{"formula": "Hf₂GeN", "sg": "#194", "case": "point defect C_{N}, 1 in 8", "xc": "SevenNet-0 (machine-learned potential)", "substitutional energy [eV]": 1.03}
{"formula": "Ca₂CoC₂N₂", "sg": "#15", "case": "point defect Mn_{Co}, 1 in 4", "xc": "PBEsol", "remark": "doubtful: it relaxed to a cell whose proportions differ from the given one's by over 8%", "substitutional energy [eV]": -0.57}
{"formula": "In5Se6", "sg": "C2/m", "case": "Cd substituting for In (site 2 of 3), 1 in 15", "xc": "TM", "remark": "doubtful: it includes the strain energy of another functional's geometry", "substitutional energy [eV]": -0.16}
{"formula": "chalcopyrite ZnGeP₂", "case": "point defect Cr_{Zn}, 1 in 8", "xc": "HSE06", "remark": "doubtful: it includes the strain energy of another functional's geometry", "substitutional energy [eV]": 1.07}
{"formula": "OsHCl₆", "sg": "#12", "case": "point defect Ir_{Os}, 1 in 4", "xc": "rVV10", "substitutional energy [eV]": 0.39}
{"formula": "IrGe₄", "sg": "#152", "case": "point defect Bi_{Ge} (site 2 of 3), 1 in 24", "xc": "r²SCAN", "substitutional energy [eV]": 0.69}
{"formula": "TiMoC₂", "sg": "#166", "case": "point defect Pb_{Mo}, 1 in 7", "xc": "r²SCAN", "substitutional energy [eV]": 6.87}
{"formula": "WAl₅", "sg": "#182", "case": "point defect Fe_{Al} (site 2 of 3), 1 in 40", "xc": "MACE-MPA-0 (machine-learned potential)", "substitutional energy [eV]": 0.22}
{"formula": "Y₅AuSe₄", "sg": "#87", "case": "point defect Zr_{Y} (next to 2 Au and 4 Se), 1 in 20", "xc": "SevenNet-0 (machine-learned potential)", "substitutional energy [eV]": 1.24}
{"formula": "Mg₃CdO₄", "sg": "#65", "case": "point defect S_{O} (next to 1 Cd and 5 Mg), 1 in 16", "xc": "SCAN", "remark": "doubtful: it includes the strain energy of another functional's geometry", "substitutional energy [eV]": 3.95}
{"formula": "cubic TiAl₃", "case": "point defect Mg_{Al}, 1 in 24", "xc": "rMS-RPBEl", "remark": "doubtful: it includes the strain energy of another functional's geometry", "substitutional energy [eV]": 0.53}
{"formula": "Ru₂Al₃", "sg": "#139", "case": "point defect Ti_{Ru}, 1 in 10", "xc": "revTPSS", "remark": "doubtful: it includes the strain energy of another functional's geometry", "substitutional energy [eV]": 1.01}